We ran DFT-r2SCAN on HfZrGe2 [Pmc21] (2 + 2 superlattice) and found that its density is 9.322 g/cm³, its mean distance to the nearest neighbour is 2.692 Å, its lattice constant a is 3.919 Å, its lattice constant b is 5.366 Å, its lattice constant c is 7.031 Å and its mean distance from Hf to its 7 nearest neighbours is 2.818 Å.
We ran DFT-PBEsol on K$_{2}$AlRhSeS$_{3}$ [Cm, No. 8] ((1+1) SL) and found that its mean electronic relative permittivity is 7.409 and its long-wavelength refractive index (mean over directions) is 2.722.